DFT results

Mo<sub>5</sub>SiB<sub>2</sub> (#140), (0 0 1) face
functional: BEEF-vdW, on RPBE's structures
ΔE<sub>ads</sub> of H* (DFT, BEEF-vdW): -0.63 eV
CO adsorption energy (BEEF-vdW): -2.24 eV
difference in adsorption energies (H minus CO) at the BEEF-vdW level: 1.60 eV

Nb2CAs MAX phase (P63/mmc), (10-10) surface, slab: large
functional: BEEF-vdW, on RPBE's structures
ΔE<sub>ads</sub> of H* (DFT, BEEF-vdW): 0.16 eV

WAlB (Cmcm), (010) surface
functional: BEEF-vdW, on RPBE's structures
ΔE<sub>ads</sub> of H* (DFT, BEEF-vdW): -0.80 eV
CO adsorption energy (BEEF-vdW): -1.90 eV
difference in adsorption energies (H minus CO) at the BEEF-vdW level: 1.10 eV

austenite (Fe), (1 1 1) face
functional: BEEF-vdW, on RPBE's structures
ΔE<sub>ads</sub> of H* (DFT, BEEF-vdW): -0.52 eV
ΔE<sub>ads</sub> of Cl* (DFT, BEEF-vdW): -1.65 eV
E<sub>ads</sub>(H) − E<sub>ads</sub>(Cl) (BEEF-vdW): 1.13 eV

Ni<sub>5</sub>Hf<sub>3</sub> (#63), (0 0 1) face
functional: BEEF-vdW, on RPBE's structures
ΔE<sub>ads</sub> of H* (DFT, BEEF-vdW): -0.41 eV
OH adsorption energy (BEEF-vdW): -1.83 eV
difference in adsorption energies (H minus OH) at the BEEF-vdW level: 1.42 eV

Ni<sub>2</sub>CsAs<sub>2</sub> (#12), (0 0 1) face
functional: BEEF-vdW, on RPBE's structures
remark: relaxed again to a volume 8% larger than its try's
ΔE<sub>ads</sub> of H* (DFT, BEEF-vdW): 0.64 eV
ΔE<sub>ads</sub> of S* (DFT, BEEF-vdW): -0.75 eV
E<sub>ads</sub>(H) − E<sub>ads</sub>(S) (BEEF-vdW): 1.39 eV

Mo3C2 (R-3c), (01-12) surface
functional: BEEF-vdW, on RPBE's structures
ΔE<sub>ads</sub> of H* (DFT, BEEF-vdW): -0.48 eV
ΔE<sub>ads</sub> of N* (DFT, BEEF-vdW): -0.79 eV
E<sub>ads</sub>(H) − E<sub>ads</sub>(N) (BEEF-vdW): 0.31 eV

Sc5Rh4Ge10 (P4/mbm), (110) surface
functional: BEEF-vdW, on RPBE's structures
ΔE<sub>ads</sub> of H* (DFT, BEEF-vdW): -0.41 eV
CO adsorption energy (BEEF-vdW): -1.37 eV
difference in adsorption energies (H minus CO) at the BEEF-vdW level: 0.96 eV